Simulation summary

Task: estimate the RPBE//rev-vdW-DF2 result for the reaction Rh(acac)(CO)2* → Rh(CH3C(O)CHC(CH2)O)(CO)2* + H* on Rh(111) precovered with 10.2 O per nm² (1.57 nm² cell, acac: acetylacetonate).
Answer: energy of the transition state relative to the gas-phase reactant 2.25 eV

Task: estimate the rev-vdW-DF2//r2SCAN+rVV10 result for tetrakis(dimethylamido)hafnium adsorbed on a full inhibitor layer of HCOOH (bound by HCOOH + OH* → CHO2* + H2O; 4.1 per nm²), less one molecule per cell, on amorphous SiO2 with 4.1 OH/nm² (1.45 nm² of surface per supercell) (remark: not checked against measurements; one patch of a glass that a learned potential made; the slab has a lower form).
Answer: molecular adsorption energy (negative if bound) -0.84 eV

Task: estimate the GGA-PBEsol result for layered hexagonal (held flat) Al0.83Sc0.17N with O on 12.5% of the anion sites and compensating vacancies on 4.17% of the cation sites (stress-free, one quasi-random Al38Sc8N42O6 cell) (remark: not checked against measurements).
Answer: energy relative to the wurtzite phase 90.6 meV per formula unit

Task: estimate the r²SCAN result for w-AlN:Gd with Gd at 16.7% of cation sites ((0001) film, +2% epitaxial strain, one Al40Gd8N48 SQS supercell, single-domain state) (remark: not checked against measurements).
Answer: elastic constant C11 287 GPa, elastic constant C12 112 GPa, elastic constant C13 107 GPa, elastic constant C33 269 GPa and elastic constant C44 101 GPa

Q: What does HISS give for an O vacancy with added 2 H near the interface of amorphous SiO2 on amorphous InGaZnO4 (model 2) (1.2 Å into the amorphous InGaZnO4 from interface 1) (remark: one site in one model; one charge is only metastable; the glass itself may hold the carrier; the passivant doesn't stay bonded at the defect; the defect moves or rebonds away from this site; includes a wider rearrangement of the stack; an unsure charge correction; the same calculation in HSE06 missed its lab check)?
A: The transition level above valence band of amorphous InGaZnO4 (+4/+2) is 3.92 eV.

Task: estimate the r2SCAN+rVV10//rev-vdW-DF2 result for MoOCl(ads) → MoO(ads) + Cl(ads) on Si-terminated Mo5Si3(110) (remark: the same calculation in rev-vdW-DF2 missed its lab check; no saddle, and the path may rise further).
Answer: energy of the proposed path's top above the adsorbed reactant 0.21 eV

Q: What does r²SCAN give for w-ZnO:Mg with Mg at 16.7% of cation sites ((0001) growth plane, +2% biaxial strain, disorder represented by a single quasi-random Zn40Mg8O48 supercell) (remark: not checked against measurements)?
A: The longitudinal sound speed along c at open circuit is 6.22 km/s.

Q: What does LAK on r2SCAN geometries give for an In atom (bonded to 6 O and 1 H; to 6 O without the defect; 2.11 Å from the defect) at interstitial H (charge -1; as H on metal; nearest metals Zn at 1.8 Å, In at 2.0 Å, In at 2.1 Å, Zn at 3.2 Å and In at 3.3 Å) in amorphous In-Ga-Zn oxide (In:Ga:Zn = 10:1:1) (remark: such values missed their lab check, which had only other elements; a learned potential made the glass; usually not the lowest form at this charge)?
A: The quadrupole coupling C_Q of ¹¹⁵In is -236 MHz.

Q: What does transition-state theory on rev-vdW-DF2//r2SCAN+rVV10 (no better than guessing on published processes) give for the initial uptake of HfCl4 after the inhibitor 3-hexyne (100 Pa; a layer with a one-molecule gap in each cell wherever it stays) on bare Cu(111) versus β-Si3N4(0001) with 6.0 OH and 6.0 NH per nm² (under 10 Pa of precursor) (remark: this method missed its lab check on sticking probabilities; first steps on ideal surfaces, not a film's selectivity; the limits are for a further step that takes 1 s or no time; the slab has a lower form; this approach missed its lab check on selectivity; uptake on hydroxylated Si3N4 may be too low)?
A: The lower limit of log10 of the uptake rate on Cu(111) over that on hydroxylated Si3N4 (150 °C) is -8.8, the lower limit of log10 of the uptake rate on Cu(111) over that on hydroxylated Si3N4 (350 °C) is -3.3, the upper limit of log10 of the uptake rate on Cu(111) over that on hydroxylated Si3N4 (150 °C) is 9.2 and the upper limit of log10 of the uptake rate on Cu(111) over that on hydroxylated Si3N4 (350 °C) is 7.7.

Q: What does r2SCAN+rVV10 give for the reaction F* + SiF3* → SiF4 (ligand's removal by a reducing agent's fragment; following SiF4 → SiF3* + F*; the grafted Si is bonded to three Mo of the surface) on bare Mo(110) (1.12 nm² cell)?
A: The Si-F distance at the transition state (a bond that the reaction forms) is 1.90 Å, the Si-Mo distance at the transition state (a bond that the reaction breaks, shortest of 3) is 2.59 Å, the Si-Mo distance at the transition state (a bond that the reaction breaks, longest of 3) is 2.98 Å, the F-Mo distance at the transition state (a bond that the reaction breaks, shortest of 5) is 2.18 Å, the F-Mo distance at the transition state (a bond that the reaction breaks, longest of 5) is 3.81 Å and the lower bound on the transition state's imaginary frequency is 80 cm-1.

Task: estimate the r2SCAN-D4//ωB97X-D3(BJ) result for bond scission in a free Bi(SiH3)3 molecule to form Bi(SiH3)2 and SiH3 (remark: not checked against measurements).
Answer: bond dissociation energy at 0 K 2.12 eV

Task: estimate the r2SCAN+rVV10 result for a single Ru adatom on two layers of pseudomorphic Pd on W(110) (remark: the adatom is metastable, as it's lower once it enters or rearranges the surface; the added element's arrangement is assumed).
Answer: energy change on exchange with a surface atom -0.142 eV

Q: What does rev-vdW-DF2//r2SCAN+rVV10 give for the reaction Hf(OtBu)4 → C16H35HfO4* + H* (by C-H scission; Hf(OtBu)4 = tetrakis(tert-butoxo)hafnium) at a full inhibitor layer of pyridine (bound by pyridine → pyridine*; 2.5 per nm²) on Ru(0001) (clean surface) (1.57 nm² of surface per supercell) (remark: not checked against measurements; the inhibitors move aside, over an unknown barrier)?
A: The transition-state energy (relative to the separated reactants) is 1.02 eV, the activation barrier (from the adsorbed state) is 1.99 eV, the shift of the transition-state energy by the inhibitor (inhibited less uninhibited surface, each at its best site) is 2.56 eV and the reaction energy (from the separated reactants to the adsorbed products) is 0.28 eV.

Task: estimate the r2SCAN+rVV10 result for hexafluorobutadiene adsorbed on Si(100)-(2×1), with one OH and one H on each dimer, and every OH on the same side of the row (coverage 0.85 per nm², reacted: split into C4F5 (on Si) and F (on Si), 1 C-F bond opened) (remark: not checked against measurements; other products may be lower).
Answer: reactive adsorption energy from the gas (negative if exothermic) -2.88 eV

Q: What does r2SCAN + dilute-defect thermodynamics with r2SCAN vibrations give for a Mo interstitial in Mo3Al (space group Pm-3n, #223) (lowest-energy non-dumbbell interstitial found, in an open site) (remark: not checked against measurements)?
A: The log10 of the equilibrium concentration per lattice site at 400 °C (stoichiometric crystal) is -52.0, the log10 of the equilibrium concentration per lattice site at 400 °C (0.2 at.% excess Al) is -53.7 and the log10 of the equilibrium concentration per lattice site at 400 °C (0.2 at.% excess Mo) is -50.3.

Task: estimate the optB86b-vdW on r2SCAN geometries result for Nb vacancy migration in NbB2 (space group P6/mmm, #191) (host-atom diffusion) (remark: not checked against measurements; activation energies built on it missed their lab check).
Answer: migration barrier (within the (001) plane) 5.95 eV and upper bound on the migration barrier (in all three dimensions) 8.39 eV